compound	system	functional	remark	result
clean (110) facet of Mo	reaction Hf(NMe2)4 → Hf(NMe2)3* + NMe2* (Hf(NMe2)4 = tetrakis(dimethylamido)hafnium) at a full inhibitor layer of aniline (bound by aniline → C6H6N* + ½ H2; 2.6 per nm²), 1.54 nm² cell, gas at 10 Pa	transition-state theory on rev-vdW-DF2//r²SCAN+rVV10	not checked against measurements; from a constrained structure, not a true saddle; with estimated vibrations	log10(k/s⁻¹) from the adsorbed state at 250 °C -22.0
amorphous TiO2 with 4.1 OH per nm²	reaction MoCl5 → MoCl4* + Cl* at a full inhibitor layer of trimethoxy(propyl)silane (bound by Si(nPr)(OMe)3 + H* → SiC5H13O2* + CH4O; 2.0 per nm²), 1.46 nm² cell, gas at 10 Pa	transition-state theory on optB88-vdW//r²SCAN+rVV10	not checked against measurements; from a constrained structure, not a true saddle; one patch of a glass that a learned potential made; the true top may be higher; with estimated vibrations	log10(k/s⁻¹) from the adsorbed state at 400 °C 11.4; log10(k_rev/s⁻¹) at 400 °C 8.2; base-10 logarithm of the per-site forward rate in s⁻¹ at 400 °C, assuming no reverse reaction 4.1
amorphous Al2O3 surface bearing 7.2 OH groups per nm²	reaction O-[C3H9Si]* + WCl5 → O-WCl4* + [C3H9Si]Cl at a full inhibitor layer of (dimethylamino)trimethylsilane (bound by SiMe3(NMe2) + H* → SiC3H9* + C2H7N; 2.7 per nm²), less one molecule per cell,, 1.11 nm² cell, gas at 10 Pa	transition-state theory on rev-vdW-DF2//r²SCAN+rVV10	not checked against measurements; one patch of a glass that a learned potential made; the slab has a lower form; with estimated vibrations	log10(k/s⁻¹) from the adsorbed state at 400 °C 1.8
Cu2O(100) with bridging OH at an areal density of 5.6/nm², standing in for copper's native oxide	reaction O-[C3H9Si]* + HfCl4 → O-HfCl3* + [C3H9Si]Cl at a full inhibitor layer of (dimethylamino)trimethylsilane (bound by SiMe3(NMe2) + H* → SiC3H9* + C2H7N; 2.8 per nm²), 1.43 nm² cell, gas at 10 Pa	transition-state theory on HSE06-D3(BJ)//r²SCAN+rVV10	not checked against measurements; with estimated vibrations	log10(k/s⁻¹) from the adsorbed state at 250 °C -11.9